Computed values

## MgSrRh4 in F-43m
PET-OMAD-S (machine-learned potential) results
Hill-averaged shear modulus G_H: 19.30 GPa
Young's modulus (Voigt–Reuss–Hill average): 55.48 GPa
elastic constant C11: 150.8 GPa
elastic constant C12: 144.8 GPa
elastic constant C44: 50.95 GPa
Poisson's ratio (Voigt–Reuss–Hill average): 0.437

## Sn4TiS4Se6 in P3m1, 4 GPa
r2SCAN+D3(BJ) results
unit cell dimension a: 3.660 Å
c-axis length: 28.44 Å
theoretical density: 5.662 g/cm^3
nearest-neighbor distance averaged over all atoms: 2.584 Å
minimum first-shell distance around Sn: 2.561 Å
maximum distance from Sn to its first-shell neighbors: 2.656 Å

## TiPt2Se5Te in Cm
rVV10 results
heat of formation: -0.50 eV/atom

## ZrP2O6F2 in P-3m1
TPSS results
remark: doubtful: it includes the strain energy of another functional's geometry
heat of formation: -2.74 eV/atom

## BaMgS2 in Cmcm
SOGGA results
remark: without LO-TO splitting
highest Γ-point phonon frequency: 410 1/cm

## MgBeCd4Se2Te4 in C2, +1% [010] uniaxial strain
r²SCAN results
lowest optical phonon frequency at Γ (imaginary shown as negative): 35.35 1/cm
average high-frequency dielectric constant: 6.749
direction-averaged n(0): 2.598

## TeS2 in P-3m1
HSE06+D3 results
theoretical direct band gap: 1.032 eV

## FeAlGe in P4/nmm, shear strain of +4.5% between the [110] and [001] directions
r²SCAN results
DOS near E_F (about ±0.2 eV): 0.514 states/eV per atom
total energy per atom referenced to zero strain: 6.484 meV/atom
shear stress σ_s: 3.286 GPa

## CdGeTeO6 in P312
HSE06+BSE results
n(589 nm) with excitonic effects: 2.018

## BaCu2BP in I4mm
LDA results
theoretical VBM–CBM gap: 0.00 eV

## BaPdSb in P-6m2
GGA-PBEsol results
ρ_0λ averaged over transport directions: 17.93 10⁻¹⁶ Ω m²
basal-plane ρλ: 13.26 10⁻¹⁶ Ω m²
(ρλ)_c: 60.71 10⁻¹⁶ Ω m²
Poisson's ratio (Voigt–Reuss–Hill average): 0.342
longitudinal wave velocity of the polycrystalline aggregate: 3.488 km s⁻¹
transverse elastic wave velocity in the polycrystal: 1.711 km s⁻¹

## Rh3P3I4Cl2 in Cm
EV93 results
direction-averaged hole mass m_h (harmonic mean): 0.847 m₀

## Na5H4F in R-3m
GGA-PBEsol results
remark: without LO-TO splitting
highest Γ-point phonon frequency: 906 1/cm

## AuCu3Zn4 in P4/mmm, shear strain of +3% between the [100] and [001] directions
r²SCAN results
DOS near E_F (about ±0.2 eV): 0.242 states/eV per atom
total energy per atom referenced to zero strain: 3.371 meV/atom
shear stress σ_s: 2.599 GPa

## SrZn2 in P4/nmm, fixed SrAl2 cell
r²SCAN results
nearest-neighbor distance averaged over all atoms: 2.860 Å
avg. NN distance at the Zn site (4 neighbors): 2.625 Å

## K2AlTlTe4 in I-42m
GGA-PBEsol results
volume per atom: 32.6 Å3/atom

## Ti2Te3 in R-3m
rVV10 results
volume per atom: 26.8 Å3/atom

## Sc2CuIn in P4/mmm, fixed Sc2AuIn cell
GGA-PBEsol results
basal-plane ρλ: 12.74 10⁻¹⁶ Ω m²
(ρλ)_c: 15.23 10⁻¹⁶ Ω m²

## NaLa2TaO6 in P2_1/c, biaxially strained by -1.6% in the (010) plane
GGA-PBEsol results
remark: without LO-TO splitting
highest Γ-point phonon frequency: 731 1/cm

## Hg3NBr3 in Pm
HSE results
remark: without LO-TO splitting
highest Γ-point phonon frequency: 550 1/cm

## TeS in P1, biaxially strained by -3% in the (001) plane
r²SCAN results
remark: doubtful: it relaxed to a cell whose proportions differ from the given one's by over 8%
theoretical VBM–CBM gap: 1.17 eV

## Zr2W3Al in R-3m
GGA-PBEsol results
heat of formation: -0.17 eV/atom

## ScBiS2 in C2/c
r²SCAN results
bulk modulus: 66 GPa

## CsKPbF6 in P3m1
GGA-PBEsol results
remark: doubtful
direction-averaged hole mass m_h (harmonic mean): 6.014 m₀